Calculated properties

DFT-HSE06 gives Ni$_6$Fe$_6$CoMn$_3$ [I4mm, #107] (-1.5% uniaxial deformation along [001]) a calculated energy band gap of 0.00 eV.

r²SCAN+D3(BJ) gives Mo$_3$S$_4$Se$_2$ [Cm, #8] (4 GPa) a harmonic mean of the directional hole effective masses of 0.634 m_0.